Compound	Space group	System	Theory	Remark	Result
Sn7Si5	C2	-	PET-MAD-S 1.6 (machine-learned potential)	without LO-TO splitting	highest phonon wavenumber at q = 0 (without LO–TO splitting) 423 cm⁻¹
V3CrO8	Cmmm	+1.5% biaxial strain in the (001) plane, other dimensions held	HSE06	-	magnetization M 0.42 μB/atom
ordered In₀.₅Ga₀.₅N	P3m1, trigonal	+0.75% (0001) biaxial strain	PET-OMAD-S (machine-learned potential)	-	lowest zone-center optical phonon frequency (negative if imaginary) 101.3 cm⁻¹
TaNb3Sb4	Fdd2	-	PBE	-	E − E(Pmm2 ordering) -0.541 meV/atom